Calculated properties

Task: estimate the r2SCAN with semicore states result for an O atom (bonded to 3 Ga at 1.80 to 1.99 Å) in a-InGaZnO4 (cooling rate 270 K/ps) (quenched structure 4, no defects) (remark: such values missed their lab check; a learned potential made the glass).
Answer: quadrupole coupling C_Q of ¹⁷O 4.46 MHz